DFT results

4H(a)-TaSe₂
functional: r2SCAN+SOC
electronic DOS in a window of about ±0.4 eV centered on the Fermi energy: 0.600 states/eV per atom

Pt₂Te₃ (R3̄m, #166), point defect S_Te (site 1 of 3), 16.7% S doping
functional: DFT-LDA
remark: doubtful: it relaxed to a cell whose proportions differ from the given one's by over 8%
electronic DOS in a window of about ±0.4 eV centered on the Fermi energy: 0.350 states/eV per atom

Mg2Au3Ag4 (C2/m), neutral Au-on-Mg antisite, 36-atom cell
functional: r2SCAN+SOC
electronic DOS in a window of about ±0.4 eV centered on the Fermi energy: 0.266 states/eV per atom

Cu9Zn2Ge (P4/mmm), neutral Zn-on-Ge antisite, 48-atom cell
functional: GGA-PBEsol
electronic DOS in a window of about ±0.4 eV centered on the Fermi energy: 0.305 states/eV per atom